First-principles data

Formula; Case; Method; Stretched C-O bond length in the TS geometry (bond breaking) [Å]; Imaginary frequency of the transition state (magnitude, rigid slab) [cm-1]; net Bader charge of the adsorbate at the transition state [e]; ZPVE correction to the forward barrier height [eV]
HCOOH* → HCO* + OH* on PF3-precovered Ir(111) (2.9 PF3/nm²); cell cross-section 1.03 nm^2; rev-vdW-DF2; 1.97; 241; -0.58; -0.04